formula & space group & system & method & result \\
\hline
aluminum selenide & Cc & F-for-Se substitution, site at 0.2 0.09 0.63, multiplicity 4, Wyckoff letter a & DD-RSH-CAM & charge-state transition level (+1/−1) referenced to the VBM 2.27 eV; charge-state transition level (+1/−1) under the CBM 1.23 eV \\
YZnAsO & P4/nmm & N on O's site & DFT-HSE06 & charge-state transition level (0/−1) referenced to the VBM 0.00 eV; charge-state transition level (0/−1) under the CBM 1.79 eV \\